Calculated properties

compound & system & functional & remark & change in work function on coating [eV] \\
\hline
(111) face of bare copper & ordered monolayer of the carboxylic acid C19H38O2 (R-COOH → RCOO* + ½ H2, R = octadecyl), 4.55 molecules/nm², 1 per cell & r2SCAN+rVV10 on rev-vdW-DF2 geometries & this kind of calculation missed its lab check; such changes were mostly too negative & -1.20 \\